DFT results

r²SCAN+U predicts that Na2UMoO6 (space group P21/c) has an electron mass (at 2° from the normal to the ab plane) of 1.2 m_e, an electron mass (at 2° from a) of 3.4 m_e and an electron mass (along b) of 3.6 m_e.